PBE gives Sr2TiNbO6 (strontium titanium niobium oxide) (I4/m, #87) (remark: doubtful: it includes the strain energy of another functional's geometry) an E_form of -3.03 eV atom⁻¹. PBE gives GaAl2As3 (gallium aluminum arsenide) (Imm2, #44) an E_form of -0.44 eV atom⁻¹.